crystal; case; functional; remark; Arrhenius activation energy for reaction from the adsorbed state (250 °C) [eV]; log10 of the surface reaction rate constant relative to the adsorbed state, k in s⁻¹, T = 250 °C; log10 of the back-reaction rate constant in s⁻¹ at 250 °C; log10 of the reaction probability at 250 °C
amorphous SiO2 with 4.1×10¹⁴ OH/cm²; reaction O-H* + SiMe(NMe2)3 → O-SiMe(NMe2)2* + HNMe2 (SiMe(NMe2)3 = tris(dimethylamino)(methyl)silane), lateral cell area 1.45 nm², under 10 Pa of gas; transition-state theory on optB88-vdW//r2SCAN+rVV10; "r2SCAN+rVV10 missed its lab check on sticking probabilities; one patch of a glass that a learned potential made; the slab has a lower form"; 0.80; 4.4; -0.4; -2.8